Calculated properties

According to HISS, an O vacancy near the SiO2/4H-SiC(1-100) interface (interface 2, depth 0.3 Å into a-SiO2, 2 silicon neighbors) (remark: one site in one model; shallow levels aren't counted) has a stable charge with the Fermi level at the VBM of 4H-SiC of 2 e and a stable charge with the Fermi level at the CBM of 4H-SiC of 0.00 e.